We ran BEEF-vdW on Nb4Pd8TlInGa2 (No. 69) (remark: doubtful: it includes the strain energy of another functional's geometry) and found that its ΔE_mix vs. Pmmm Nb2Pd4InGa and Pmmm Nb2Pd4TlGa is 2.178 meV per atom.